We ran PBEsol on In2Sr2Se5 in Ima2 and found that its formation energy is -1.14 eV per atom. We ran r2SCAN+D3(BJ) on AuBa in Pm-3m (remark: doubtful: it includes the strain energy of another functional's geometry) and found that its formation energy is -0.75 eV per atom. When TiTa2SiC4 in P3m1 (ordered, space group P3m1, 10% unlike pairs) is calculated with PBEsol, the formation energy is -0.01 eV per atom. We ran PET-OMat-S (machine-learned potential) on CrMnB8 in P2/m and found that its formation energy is -0.28 eV per atom. We ran r2SCAN on Hg3Pt3Sc2Zr in Amm2 and found that its formation energy is -0.75 eV per atom. We ran vdW-DF-cx on Ni2Au3Ba in P6/mmm and found that its formation energy is -0.24 eV per atom. We ran HSE06 on SnReTeS2Se in Cm (remark: doubtful: it includes the strain energy of another functional's geometry) and found that its formation energy is -0.25 eV per atom. We ran MACE-MPA-0 (machine-learned potential) on AlCoSc3 in P63/mmc and found that its formation energy is -0.23 eV per atom.